Task: estimate the DFT-r2SCAN result for the (110) surface of yttrium platinum silicide Y2Pt6Si in #12 (d_slab = 9.5 Å).
Answer: mean nearest-neighbour distance 2.513 Å, geometric slab thickness excluding atomic radii 8.382 Å and min. internuclear distance 2.351 Å

Q: What does r²SCAN+rVV10 give for a neutral Ba interstitial in Ba2ScZrO6 in Fm-3m (30-atom cell)?
A: The D(E) averaged from about 0.4 eV below to about 0.4 eV above E_F is 0.569 states/eV per atom.

Q: What does DFT-r2SCAN give for Pt on the Cd site (Pt_Cd) in zinc-blende cadmium monosulfide in #216 (1 in every 16 substituted)?
A: The unit-cell parameter a is 5.863 Å, the average distance from the dopant site to its 4 nearest neighbors is 2.398 Å and the relative change in mean atomic volume is -1.225 %.

Task: estimate the DFT-r2SCAN result for Mg4NbSbAs6 in #8 (remark: doubtful: the gap is so narrow that the bands may be inverted).
Answer: electron effective mass 0.49 m0